Simulation summary

[GGA-PBEsol] IrSn₂ (space group Fm3̄m, No. 225): formation energy = -0.31 eV/atom
[r2SCAN+D3(BJ)] Sc3S4 (space group I4/mmm), +0.8% biaxial strain in the (100) plane: DOS near E_F (about ±0.2 eV) = 0.272 states/eV per atom, strain energy E_s = 1.784 meV/atom, average in-plane normal stress (+ tensile, − compressive) = 1.785 GPa
[GGA-PBEsol] Ta₂NbTi₃C₃ (space group P3m1, No. 156): DOS near E_F (about ±0.2 eV) = 1.020 states/eV per atom
[GGA-PBEsol] BeCN₂ (space group I4̄m2, No. 119) (remark: without LO-TO splitting): highest optical phonon frequency at Γ = 2165 cm-1
[TASK] 2H delafossite copper aluminum dioxide, +1% biaxial strain in the (11-20) plane: calculated E_g (direct) = 3.184 eV
[SCAN+rVV10] L12 VPd₃: DOS near E_F (about ±0.4 eV) = 1.039 states/eV per atom, spin polarization ratio near the Fermi energy = 71.17 %, largest local magnetic moment (spin contribution) = 1.598 μ_B
[GGA-PBEsol] MgZnGeSiP₄ (space group I4̄, No. 82): bulk elastic modulus = 79 GPa
[SevenNet-l3i5 (machine-learned potential)] YScZnIn (space group F4̄3m, No. 216): mean atomic volume = 23.1 Å^3/atom